Task: estimate the DD-PBE0 on HSE06 geometries result for Li substituting for Al next to Ga substituting for Al (Li_Al–Ga_Al) in Al1 N1 (charge 0, spin 1, about Cs symmetry, nucleus: Al with 4 N at 1.86 to 1.89 Å, 1.89 Å from the atom with the most spin, mean of 2 alike) (remark: the sign means little, as η is near 1).
Answer: e²qQ/h of ²⁷Al 3.87 MHz

Task: estimate the r²SCAN on HSE06 geometries result for Ta substituting for Al (Ta_Al) in corundum (Al2O3) (charge -1, spin 3/2, about C3 symmetry, nucleus: Al with 6 O at 1.87 to 1.99 Å, 2.69 Å from the atom with the most spin).
Answer: e²qQ/h of ²⁷Al 1.60 MHz and atomic spin population (Voronoi partitioning) 0.019 electrons